DFT results

Crystal, Space group, System, Theory, Result
scheelite-type ScVO4, -, "(110) biaxial strain, ε = +1%", PET-OMAD-S (machine-learned potential), E_strained − E_unstrained 0.931 meV atom⁻¹; average in-plane stress (tensile positive) 1.451 GPa
YAlN2, "P3m1, #156", under uniaxial strain of -3% in the [1-100] direction, DFT (PBEsol), E_strained − E_unstrained 5.367 meV atom⁻¹; longitudinal stress in uniaxial tension (+) or compression (−) -3.948 GPa
tetragonal PdO, P42/mmc, +2% uniaxial strain along [001], MACE-MPA-0 (machine-learned potential), E_strained − E_unstrained 1.784 meV atom⁻¹; longitudinal stress in uniaxial tension (+) or compression (−) 2.221 GPa
B1 InN, -, under uniaxial strain of +1% in the [111] direction, DFT (r2SCAN), E_strained − E_unstrained 1.280 meV atom⁻¹; longitudinal stress in uniaxial tension (+) or compression (−) 3.256 GPa
NbCoSi, F-43m, +3% uniaxial strain along [111], DFT (LDA), E_strained − E_unstrained 11.25 meV atom⁻¹; longitudinal stress in uniaxial tension (+) or compression (−) 8.432 GPa
Fr2AgGaF6, "Fm-3m, #225", "(111) biaxial strain, ε = +1.5%", PET-MAD-S 1.6 (machine-learned potential), E_strained − E_unstrained 1.404 meV atom⁻¹; average in-plane stress (tensile positive) 1.000 GPa
HgPbSe2, P-4m2, "+3% biaxial strain in the (110) plane, other dimensions held", mBEEF, E_strained − E_unstrained 13.91 meV atom⁻¹; average in-plane stress (tensile positive) 2.118 GPa
GeSb2Te4, R3m, +1% uniaxial strain along [11-20], r²SCAN+rVV10, E_strained − E_unstrained 0.587 meV atom⁻¹; longitudinal stress in uniaxial tension (+) or compression (−) 0.595 GPa
MgHgO2, "R-3m, #166", "+2% [1-100] uniaxial strain, lateral dimensions fixed", SCAN+rVV10, E_strained − E_unstrained 2.175 meV atom⁻¹; longitudinal stress in uniaxial tension (+) or compression (−) 3.032 GPa
Cu4SnSiS6, "Cm, #8", "(001) biaxial strain, ε = -3.6%", DFT (r2SCAN), E_strained − E_unstrained 23.44 meV atom⁻¹; average in-plane stress (tensile positive) -5.687 GPa
W4S3Se5, "P3m1, #156", "(0001) biaxial strain, ε = -2.4%", PET-OMAD-S+D3(BJ) (machine-learned potential), E_strained − E_unstrained 19.11 meV atom⁻¹; average in-plane stress (tensile positive) -7.393 GPa
CaPtPb2O6, "Cmmm, #65", under uniaxial strain of +3% in the [100] direction, DFT (PBEsol), E_strained − E_unstrained 6.222 meV atom⁻¹; longitudinal stress in uniaxial tension (+) or compression (−) 4.704 GPa
Pb3SnO6, "R-3, #148", under uniaxial strain of +2% in the [11-20] direction, DFT (r2SCAN), E_strained − E_unstrained 2.451 meV atom⁻¹; longitudinal stress in uniaxial tension (+) or compression (−) 2.774 GPa
Zn3SSe2, "I-4m2, #119", "(001) biaxial strain, ε = +2.4%", Stillinger-Weber (force field), E_strained − E_unstrained 7.523 meV atom⁻¹; average in-plane stress (tensile positive) 2.285 GPa
MgCdSeS, "Pmm2, #25", "(001) biaxial strain, ε = -2.25%", DFT (r2SCAN), E_strained − E_unstrained 9.577 meV atom⁻¹; average in-plane stress (tensile positive) -3.425 GPa
CaMgSe2, "P4/mmm, #123", "(100) biaxial strain, ε = -1.5%", PBEsol+D3, E_strained − E_unstrained 4.114 meV atom⁻¹; average in-plane stress (tensile positive) -1.973 GPa
PtSSe, "C2/m, #12", "biaxially strained by +2.4% in the (100) plane, cell otherwise fixed", optPBE-vdW, E_strained − E_unstrained 13.59 meV atom⁻¹; average in-plane stress (tensile positive) 3.946 GPa
CuAlSe2, "P42/m, #84", "(001) biaxial strain, ε = +2.25%", DFT (PBEsol), E_strained − E_unstrained 2.090 meV atom⁻¹; average in-plane stress (tensile positive) 0.541 GPa
blue gold (AuIn2), -, under uniaxial strain of -0.8% in the [111] direction, PET-OMAD-S (machine-learned potential), E_strained − E_unstrained 0.230 meV atom⁻¹; longitudinal stress in uniaxial tension (+) or compression (−) -0.398 GPa
Rh2O3(II)-type Ga2O3, -, under uniaxial strain of -1% in the [001] direction, DFT (r2SCAN), E_strained − E_unstrained 0.900 meV atom⁻¹; longitudinal stress in uniaxial tension (+) or compression (−) -3.097 GPa
ScAgZnAl, "F-43m, #216", "biaxially strained by +3% in the (001) plane, cell otherwise fixed", MACE-MPA-0 (machine-learned potential), E_strained − E_unstrained 15.32 meV atom⁻¹; average in-plane stress (tensile positive) 4.396 GPa
ScInN2, "P3m1, #156", under uniaxial strain of -1.5% in the [1-100] direction, DFT (r2SCAN), E_strained − E_unstrained 1.558 meV atom⁻¹; longitudinal stress in uniaxial tension (+) or compression (−) -2.103 GPa
CdHgZn2Te4, "Cm, #8", under uniaxial strain of +1% in the [100] direction, DFT (r2SCAN), E_strained − E_unstrained 0.608 meV atom⁻¹; longitudinal stress in uniaxial tension (+) or compression (−) 0.615 GPa
zinc-blende BP, F-43m, +2% uniaxial strain along [110], GFN1-xTB (tight binding), E_strained − E_unstrained 4.728 meV atom⁻¹; longitudinal stress in uniaxial tension (+) or compression (−) 6.234 GPa
AlB2N3, "I-4m2, #119", "biaxially strained by +2.25% in the (110) plane, cell otherwise fixed", PBEsol+D3(BJ), E_strained − E_unstrained 16.04 meV atom⁻¹; average in-plane stress (tensile positive) 15.11 GPa
CuAlS2, "P63/mmc, #194", under uniaxial strain of -1.2% in the [11-20] direction, MACE-MPA-0+D3(BJ) (machine-learned potential), E_strained − E_unstrained 0.768 meV atom⁻¹; longitudinal stress in uniaxial tension (+) or compression (−) -1.156 GPa
Ca3Cu2Zn2P4, "P-3m1, #164", under uniaxial strain of -4.5% in the [0001] direction, PET-MAD-S 1.6 (machine-learned potential), E_strained − E_unstrained 11.75 meV atom⁻¹; longitudinal stress in uniaxial tension (+) or compression (−) -4.475 GPa
Rb2KTeH, P4/mmm, +3% uniaxial strain along [100], r²SCAN+D3(BJ)-ATM, E_strained − E_unstrained 3.065 meV atom⁻¹; longitudinal stress in uniaxial tension (+) or compression (−) 0.969 GPa
Cu2Ga2Se3Te, "C2, #5", strained +1.2% in shear between [100] and [010], SevenNet-l3i5 (machine-learned potential), E_strained − E_unstrained 0.330 meV atom⁻¹; τ 0.368 GPa
ZnSiAs2, R3m, -2% biaxial strain in the (11-20) plane, PET-MAD-S 1.6 (machine-learned potential), E_strained − E_unstrained 7.516 meV atom⁻¹; average in-plane stress (tensile positive) -2.838 GPa
Ca2SSe, "R-3m, #166", "(0001) biaxial strain, ε = -1.5%", DFT (PBEsol), E_strained − E_unstrained 3.831 meV atom⁻¹; average in-plane stress (tensile positive) -1.668 GPa
Cs2LiInF6, "P-3m1, #164", strained +1.5% in shear between [11-20] and [0001], r²SCAN+rVV10, E_strained − E_unstrained 0.099 meV atom⁻¹; τ 0.119 GPa